non-crystalline InGaZnO4, O atom (bonded to 1 Ga and 2 Zn; 3.40 Å from the defect) at an O vacancy holding one H (charge +1; as H on metal; the missing O was bonded to 1 Ga and 2 Zn; nearest metals Zn at 1.8 Å, Zn at 2.6 Å, Ga at 3.5 Å, Zn at 3.6 Å and Zn at 3.6 Å) by DFT-r2SCAN (remark: such values missed their lab check; a learned potential made the glass; includes a lasting rearrangement of the glass) => C_Q (e²qQ/h) of ¹⁷O 4.33 MHz, asymmetry parameter η of the electric field gradient tensor 0.38